DFT results

Task: estimate the DD-PBE0 on HSE06 geometries result for the vacancy–Zr complex (V_Al–Zr_Al) in wurtzite AlN [P6_3mc] (q = 0, S = 1, approx. Cs point group).
Answer: net unpaired spin on all aluminum atoms combined 0.02 electrons, net unpaired spin on all nitrogen atoms combined 1.98 electrons and net unpaired spin on all zirconium atoms combined 0.00 electrons

Task: estimate the HSE06 result for the vacancy–Hf complex (V_Al–Hf_Al) in alpha-Al2O3 (-1 charge state, S = 1/2, symmetry close to C1).
Answer: net unpaired spin on all aluminum atoms combined -0.02 electrons, net unpaired spin on all hafnium atoms combined 0.00 electrons and net unpaired spin on all oxygen atoms combined 1.02 electrons